Formula  Space group  Theory  Result
Ga₂Co₂SrB  P4/mmm, tetragonal  r2SCAN  mean atoms-in-molecules (AIM) basin volume for Sr 17.5 Å3; mean atoms-in-molecules (AIM) basin volume for Co 13.1 Å3; mean atoms-in-molecules (AIM) basin volume for Ga 18.5 Å3; mean atoms-in-molecules (AIM) basin volume for B 10.3 Å3
PdSr₂Si₃  P6/mmm, hexagonal  r2SCAN  R at λ = 450 nm 34 %; R at λ = 550 nm 39 %; R at λ = 633 nm 35 %; R at λ = 650 nm 34 %
BaSr2Au  Cmcm  r2SCAN+rVV10  mean net atomic charge of Ba from Bader analysis 0.74 e; mean net atomic charge of Sr from Bader analysis 0.75 e; mean net atomic charge of Au from Bader analysis -2.25 e
BiZnCa₂N  P4/mmm, tetragonal  r2SCAN  V_zz(N) 7.36 ×10²¹ V/m²; η of the EFG at N 0.00; unsigned quadrupole coupling constant (QCC) of N 3.64 MHz; highest nuclear quadrupole resonance frequency of nitrogen 2.73 MHz